When monoclinic PbBi2MgO8 (P2, monoclinic) is calculated with r2SCAN, the shear modulus is 58 GPa and the Young's modulus is 151 GPa.
When monoclinic LaZrO2 (P2/c, monoclinic) is calculated with r2SCAN, the energy of formation is -2.9 eV/atom.
When tetragonal Pt2CuGe (I4/mmm, tetragonal) is calculated with r2SCAN, the net moment is 0.0 μB/atom.
When the (-111) surface of Li12La3As7 (P1) is calculated with r2SCAN, the surface energy is 0.7 J/m2.
When MnV5N3 (Cm) is calculated with r2SCAN, the energy of formation is -1.0 eV/atom.
We ran r²SCAN+rVV10 on orthorhombic Ti2MnNiGe2 (120) (Pmn21, orthorhombic) and found that its work function is 4.6 eV.
When Fe12ThO20 (F23) is calculated with r2SCAN, the largest atomic moment is 3.43 μB, the magnetisation is 0.00 T and the lead of parallel spins over the best other order is -447 meV per magnetic atom.
We ran r2SCAN on monoclinic Fe9Al13Ge2 (P2/m, monoclinic) and found that its shear modulus is 107 GPa and its Young's modulus is 249 GPa.
When tetragonal KBaAuTe (P4/nmm, tetragonal) is calculated with r2SCAN, the energy of formation is -1.2 eV/atom.
When monoclinic HfFe3Ag2As4 (Pm, monoclinic) is calculated with r²SCAN+rVV10, the calculated band gap is 0.0 eV.
When Fe6GeO8 (R-3) is calculated with r²SCAN+U, the largest atomic moment is 3.43 μB, the magnetisation is 0.00 T and the lead of parallel spins over the best other order is -35 meV per magnetic atom.
We ran r²SCAN+rVV10 on Ti2Ni4P3 (Pm) (remark: the magnetic order is undecided) and found that its net moment is 0.0 μB/atom.
When rhombohedral FeCrO3 (R-3, rhombohedral) is calculated with r²SCAN+U, the gain of a spin spiral over the lowest collinear order is 0.0 meV per magnetic atom, the twist of the spin spiral is 0 ° per nm, the angle from collinear of the spiral's nearest spins that turn is 0.00 ° and the share of a twist's cost that competing couplings take away is 0.00 %.
We ran r²SCAN+rVV10 on hexagonal WRh3As5 (P-6m2, hexagonal) and found that its volume is 18 Å³/atom.
We ran r2SCAN on tetragonal WMn5Al2 (112) (P4/mmm, tetragonal) and found that its surface energy is 1.8 J/m2.
When BiAl3Te6 (P-1) is calculated with r²SCAN+rVV10, the volume is 35 Å³/atom.